Simulation summary

formula	symmetry	case	method	result
BaCd₂	P6/mmm, #191	-	PBEsol	lowest optical-branch frequency at the BZ center (negative for an imaginary mode) 74.08 cm-1
YScZn₆	P4/mmm, #123	-	WC	cell volume per atom 16.6 Å³/atom
SnPt2S2Se4	Cm	-	HSE06+D3	density ρ 7.400 g/cc; avg. NN distance r_NN 2.458 Å; a-axis lattice constant 19.01 Å; unit-cell edge length b 3.682 Å; c lattice constant 5.698 Å; interaxial angle β in the conventional cell 90.28 degrees
Pt₄GeTe₅	R-3m, #166	-	HISS	calculated VBM–CBM gap 0.00 eV
FeCo₂PtN	P4/mmm, #123	under 3 GPa pressure	PBEsol	relative change in volume ΔV/V_0 -1.122 %
Rb₂TiBr₅	P4/mmm, #123	-	rMS-RPBEl	DOS within ~0.2 eV of E_F 0.362 states/eV per atom; DOS spin polarization near E_F 100 %; maximum local spin moment 0.907 μB
HgSiSe	P21/m	-	r2SCAN	E_form 0.07 eV/atom
Mg3BN3	P4/mmm	-	HSE06	calculated VBM–CBM gap 1.17 eV
Li₂CuSbS₄	Pc, #7	-	HSE06	strong-absorption onset (α = 10 μm⁻¹) 2.485 eV; reflectance R at λ = 589 nm 22.13 %; n at 589 nm 2.777; imaginary part of the refractive index at 589 nm 0.004; n at 193 nm 2.517; imaginary part of the refractive index at 193 nm 0.686
MgCd₂Ni₂O₅	Cm, #8	-	PBEsol	cell volume per atom 12.2 Å³/atom
Ba4TeSI2	P-1	-	PBEsol	cell volume per atom 38.4 Å³/atom
Ba₂SrWO₆	C2/m, #12	biaxially strained by +2.25% in the (010) plane	r2SCAN0	calculated smallest valence-to-conduction band gap at the same k-point 5.433 eV
Cs2Na2HfS4	C222	-	r2SCAN	cell volume per atom 33.9 Å³/atom
Co₂Al₂Ge	P-3m1, #164	-	PBEsol	cell volume per atom 13.2 Å³/atom
Hf₂Ga₃	Cmcm, #63	+1.5% [010] uniaxial strain, lateral dimensions fixed	PET-OMat-S (machine-learned potential)	E(ε) − E(0) 2.430 meV atom⁻¹; longitudinal stress in uniaxial tension (+) or compression (−) 2.711 GPa
MgSc₂GeO₆	P-6m2, #187	-	r2SCAN	harmonic average of the effective mass of holes over crystal directions 1.526 m_0